DFT results

Compound  System  Theory  Remark  Segregation energy from its most stable site in bulk CoSi2 (negative if bound) (mean per solute atom) [eV]
Cl at the asymmetric 61.9° grain boundary (1 -5 5)/(-7 -1 1) (Σ17) in fluorite CoSi2  lowest configuration found in the search, areal density 3.96 solute atoms/nm²  r2SCAN  not checked against measurements; the solute changed the boundary's structure; a lower structure may exist  -4.96